We ran RPBE on rescaled PBEsol geometries on the (111) face of cubic Co (cobalt) (space group Fm-3m, No. 225) (reconstruction not included) (remark: not checked against measurements) and found that its surface energy is 1.8 J/m^2. In experiments on Co (Fm-3m), the mean surface energy is 2.282 J/m² (high temperature, near melting point).

We ran PW6B95-D3(BJ)//ωB97X-D3(BJ) on the gas-phase addition pathway from MoOCl3 + N2H4 to Mo(NH2NH)(OH)Cl3 (remark: not checked against measurements) and found that its doublet TS enthalpy relative to isolated reactants (T = 298 K) is 38.0 kJ/mol.

We ran DFT (r2SCAN) on Bi on Si's site next to S on Si's site in diamond cubic Si (space group Fd-3m) (net spin 0 μB at charge +1 and 1 μB at charge 0) (remark: it has rearranged away from the named sites; depends on the cell's size; such barriers missed their lab check, and real ones can be far lower) and found that its Marcus-theory energy barrier to electron capture, initial charge +1 is 0.02 eV.

We ran hybrid DFT (HSE06) on a Si dangling bond (backed by three Si) with added O near the interface of nitrided SiO2 on Si(001) (1.4 Å into the Si from interface 1) (remark: one site in one model; the site was built around H, so may be tight; a lower structure may be missing; the passivant also bonds to other atoms; not checked against measurements) and found that its E_bind of O (isolated-atom reference, positive = stable against loss of the atom), same charge -1 with and without the atom is 5.96 eV and its BE relative to gas-phase atomic O (E_C − E_F = 0 in Si, positive = favorable binding) is 5.96 eV.

We ran PBEsol ΔSCF on r2SCAN geometries on B on Ge's site next to interstitial Li in diamond-cubic Ge (space group Fd-3m) (at the measured lattice, charge 0, atom: B with 4 Ge at 2.15 to 2.19 Å and 1 Li at 2.29 Å, part of the defect) (remark: such values missed their lab check, which had only other elements; one k-point can split like atoms by about 0.3 eV) and found that its B 1s XPS chemical shift vs. B on the Ge site (q = -1) is 0.39 eV.

When the band of the Al-O stretch of O bonded to Al, Ga and Zn (mixed with the skeletal bend at Ga bonded to five O; one mode per cell) at the reacting site before the step O-AlMe(OiPr)* + H2O → O-Al(OH)(OiPr)* + CH4 (earlier: AlMe2(OiPr) monomer binds at O-H and loses Me as CH4) on amorphous InGaZnO4 slab bearing 6.9 OH per square nanometer of surface (cell area 1.2 nm²) is calculated with DFT (PBEsol) (remark: such values missed their lab check in r2SCAN+rVV10; one small patch, and a learned potential made the glass), the harmonic frequency ω is 817 cm^-1.

When rock salt ZnS with Mg on 50% of the cation sites (stress-free, one quasi-random Zn24Mg24S48 cell) is calculated with r2SCAN+rVV10 (remark: not checked against measurements), the a lattice parameter is 5.119 Å.

We ran r2SCAN+rVV10 on polar Pca2₁ Hf0.5Zr0.5O2 with cation-site fractions of 6.25% Sc and 3.12% W (0 GPa, one Zr15Hf14Sc2WO64 quasirandom supercell, spatially uniform +P to −P switching, tetragonal pathway) (remark: not checked against measurements) and found that its transition-state energy for polarization switching, relative to the initial polar state is 61.8 meV per formula unit, its energy of the polarization-reversed state with respect to the starting state, for a fixed dopant arrangement is -1.0 meV per formula unit and its P_s along c (ΔP/2) is 53.6 μC cm⁻².

We ran DD-PBE0 on HSE06 geometries on a rhenium atom occupying a silicon lattice site in β-silicon nitride (space group P63/m, No. 176) (charge +2, spin 1/2, about Cs symmetry, nucleus: Re with 4 N at 1.84 to 1.87 Å, part of the defect and with the most spin) and found that its local spin population from Voronoi analysis is 0.662 electrons.

We ran DD-RSH-CAM on an indium atom occupying a zinc lattice site in zincblende zinc sulphide (space group F-43m, No. 216) (remark: a lower state may be missing; a charge may not be stable; this method missed its lab check on levels) and found that its full width at half maximum of the emission band at 300 K for hole capture at charge 0 is 0.55 eV.

We ran DD-r2SCAN + one-dimensional multiphonon theory with HSE06 coupling on a rhodium atom occupying a titanium lattice site in tetragonal STO (space group I4/mcm, No. 140) (total magnetic moment 2 μB for q = +1 and 1 μB for q = 0) (remark: depends on the cell's size; may include a distortion of the host itself; from an extrapolated curve; near or past the s-wave limit, so it only shows fast capture; such values missed their lab check badly, and real capture can be far faster) and found that its direct MPE hole capture cross section at 300 K (initial charge 0) is 1.3e-14 cm².

We ran r2SCAN with a full core hole on an O atom (neighbours Ga at 1.87 Å (which has 4 O), Ga at 1.91 Å (4 O), Ga at 2.01 Å (5 O), Zn at 2.37 Å (4 O); 2.94 Å from the defect) at an O vacancy (charge 0; the missing O was bonded to 1 Ga and 2 Zn; nearest metals Ga at 1.5 Å, Zn at 1.5 Å, Zn at 1.9 Å, Ga at 3.0 Å and Zn at 3.3 Å) in amorphous Ga-Zn oxide (Ga:Zn = 1:2) (remark: such values missed their lab check; a learned potential made the glass) and found that its defect-induced shift of the same atom's O K-edge onset is -0.28 eV and its change in oxygen K-edge X-ray absorption centroid energy from that of the same atom without the defect is -0.01 eV.